Calculated properties

formula & case & theory & remark & transition level above valence band of amorphous InGaZnO4 (0/-1) [eV] \\
\hline
H interstitial near the interface of noncrystalline SiO$_2$ on noncrystalline InGaZnO$_4$ (model 2) & 0.4 Å from interface 2 in a-SiO$_2$, bonded to 1 O for q = +1 and to 1 Zn for q = -1 & TASK & one site in one model; a metastable level in HSE06; the H stays a proton, with its electrons on the stack's own atoms; its depth differs with its charge; the same calculation in HSE06 missed its lab check & 1.19 \\